Simulation summary

When CuAg2Ga8 (Immm) is calculated with DFT-r2SCAN, the volume-specific absorption cross-section σ_abs/V of a small sphere in H₂O (400–700 nm) is 6.7 μm²/μm³ and the volume-specific absorption cross-section σ_abs/V of a small sphere in H₂O (700–1350 nm) is 1.8 μm²/μm³.
When Ga5AuBa2 (Cmcm) is calculated with DFT-r2SCAN, the volume-specific absorption cross-section σ_abs/V of a small sphere in H₂O (400–700 nm) is 14 μm²/μm³ and the volume-specific absorption cross-section σ_abs/V of a small sphere in H₂O (700–1350 nm) is 4.9 μm²/μm³.